HSE06 run on BaZnGa2Al (I-4m2), neutral Al antisite on the Ga site, 25 atoms per supercell, pure elements as reference (remark: doubtful: it includes the strain energy of another functional's geometry) finished: ΔEf = 0.36 eV
PBEsol run on IrRh2NiAl4 (R-3m), neutral Ir vacancy, 32 atoms per supercell, pure elements as reference finished: ΔEf = 1.64 eV
AM05 run on Cs2BaSn2Te4 (C2/m), neutral Sn vacancy, 27 atoms per supercell, pure elements as reference (remark: doubtful: it includes the strain energy of another functional's geometry) finished: ΔEf = 1.96 eV
r²SCAN+rVV10 run on FePt4Ni3 (I4/mmm), neutral Pt antisite on the Fe site, 32 atoms per supercell, pure elements as reference (remark: doubtful: it includes the strain energy of another functional's geometry) finished: ΔEf = 1.02 eV
r²SCAN+D3(BJ)-ATM run on Hf4TiS10 (P-3m1), neutral S vacancy (site 1 of 5), 45-atom cell, from the pure elements finished: ΔEf = 4.44 eV
HSE06 run on ScHfGa6 (P4/mmm), neutral Sc antisite on the Ga site (next to 8 Ga and 4 Hf), 32 atoms per supercell, pure elements as reference (remark: doubtful: it includes the strain energy of another functional's geometry) finished: ΔEf = -0.17 eV
r2SCAN run on Pt4Ni3Al2 (C2/m), neutral Ni vacancy (next to 4 Al and 8 Pt), 36 atoms per supercell, pure elements as reference finished: ΔEf = 0.09 eV
r2SCAN run on Ga6NP3As2 (Pm), neutral native P interstitial, 24 atoms per supercell, pure elements as reference finished: ΔEf = 1.41 eV
TM run on W2Cr2CN3 (P-6m2), neutral C vacancy, 32-atom cell, from the pure elements (remark: doubtful: it includes the strain energy of another functional's geometry) finished: ΔEf = 0.70 eV
r²SCAN+rVV10 run on Ir3In7 (Im-3m), neutral Ir antisite on the In site (7-fold site), in the iridium-rich limit, using a cell of 40 atoms (remark: doubtful) finished: ΔEf = 0.88 eV
r²SCAN+rVV10 run on ZrSn2Se6 (P-3m1), neutral native Se interstitial, 36 atoms per supercell, pure elements as reference finished: ΔEf = 1.71 eV
PET-OMat-S+D3(BJ) (machine-learned potential) run on Yb2RuH6 (Fm-3m), neutral He in an interstitial position, 36 atoms per supercell, pure elements as reference finished: ΔEf = 1.12 eV
PBEsol run on antarcticite (CaH12O6Cl2), neutral Cl vacancy, 42 atoms per supercell, pure elements as reference finished: ΔEf = 4.29 eV
PBEsol run on ordered Hf0.8Zr0.2Se1.6Te0.4, neutral Se vacancy (site 8 of 8) in a sheet, 30 atoms per supercell, pure elements as reference finished: ΔEf = 3.17 eV
LDA run on γ-Ni31Si12, neutral Ni vacancy (site 8 of 8), in the silicon-rich limit, using a cell of 43 atoms (remark: doubtful: it includes the strain energy of another functional's geometry) finished: ΔEf = 0.56 eV
r²SCAN+SOC run on In2Ga3AlSb6 (Pm), neutral Ga vacancy (site 2 of 3), 24 atoms per supercell, pure elements as reference (remark: doubtful: it includes the strain energy of another functional's geometry) finished: ΔEf = 2.39 eV